Simulation summary

CdInSnCl5 (space group C2/c) | r2SCAN+rVV10 | formation energy from the elements: -1.16 eV/atom
HfTi2Ni3PdAs4 (space group Pm) | r²SCAN | C46: 0.3 GPa
C18H24F12N8NiP2 (space group P-1) | r2SCAN+rVV10 | energy above hull (E_hull): 205 meV per atom | cohesive energy Ec: 4.62 eV/atom | ρ_calc: 1.92 g/cc
CeHO (space group R-3m) | HSE | calculated min. direct gap: 2.52 eV
BAsSe4 (space group I-4) | r2SCAN+rVV10 | electron band mass: 0.62 m_0
Na2VAs2 (space group Ibam) | r²SCAN | number of 3d electrons per vanadium atom in filled states: 3.8 | band center ε_3d − E_VBM of occupied V states: -1.62 eV | number of 4s electrons per arsenic atom in filled states: 1.7 | band center ε_4s − E_VBM of occupied As states: -10.12 eV | number of 4p electrons per arsenic atom in filled states: 4.1 | band center ε_4p − E_VBM of occupied As states: -1.99 eV
AgSe3 (space group I4/mmm) | r²SCAN | formation energy from the elements: 0.04 eV/atom
La2Cu4ZnGa3 (space group P-4m2) | r²SCAN | NN Cu–Ga separation: 2.43 Å | NN Cu–Zn separation: 2.48 Å | NN La–Cu separation: 3.23 Å
LaIrAs2 (space group R-3m) | r²SCAN | NN Ir–As separation: 2.57 Å | NN La–As separation: 2.99 Å
Ca3BiO3Cl3 (space group Pnma) | r²SCAN | average net Bader charge per Ca atom: 1.61 e | average net Bader charge per Bi atom: 1.74 e | average net Bader charge per O atom: -1.36 e | average net Bader charge per Cl atom: -0.83 e
VSb3(PO4)6 (space group P1) | r2SCAN+U | formation energy from the elements: -2.22 eV/atom
LiTi2O4 (space group C2/m) | r2SCAN+U | electron effective mass along b: 3.4 m_0 | electron effective mass at 7° from the a axis: 3.8 m_0 | effective electron mass at 7° to the ab-plane normal: 8.1 m_0